First-principles data

| Compound | Space group | Method | Remark | Mean distance between the As site and its first-shell neighbors [angstrom] |
|---|---|---|---|---|
| ordered Sn0.5Ge1.5SiAs4 | Pm, #6 | DFT (PBEsol) | - | 2.448 |
| Hf3Si3As8 | C2, #5 | DFT (r2SCAN) | - | 2.445 |
| As4O3S3 | C2 | PBE+D3(BJ) | - | 1.837 |
| TaNbAs2O10 | Pm | DFT (r2SCAN) | doubtful: the result may have an error that comes from the set-up or the analysis | 1.822 |
| BiAs3SeTe5 | Cm | PBE+D3(BJ) | - | 2.834 |
| ordered In0.5Al0.25Ga0.25As | Pm, #6 | DFT (PBE) | - | 2.570 |
| As4OSe4Te | Cm, #8 | PBE+D3(BJ) | - | 2.626 |
| As2STe2 | Cm, #8 | r2SCAN+D3(BJ) | - | 2.698 |
| Al2AsBr | Cm, #8 | PBE+D3(BJ) | - | 2.434 |
| AlB6N4As3 | Cm, #8 | DFT (PBEsol) | - | 2.082 |
| InGaAsSb | Cm | r2SCAN+rVV10 | - | 2.575 |
| Y2GaBAs4 | Pm, #6 | DFT (PBEsol) | - | 2.248 |
| Sn2GeSi3As8 | Pm | DFT (PBEsol) | - | 2.450 |
| AsGa3N2Sb2 | Cm, #8 | DFT (PBEsol) | - | 1.973 |